crystal, theory, remark, "energy change of the surface reaction, each species adsorbed on its own [eV]"
dissociation of adsorbed cyclo[CH(SiI2)CHCHCHCH] into adsorbed Cp and adsorbed SiI2 on Si-terminated C54-TiSi2(111), rev-vdW-DF2, not checked against measurements; the surface itself rearranges, -0.14